First-principles data

HfPt$_{2}$S$_{3}$Se$_{3}$ (P3m1, No. 156) was studied in r2SCAN+D3(BJ) (remark: without LO-TO splitting), where its ω$_{max}$(Γ) equals 331 1/cm.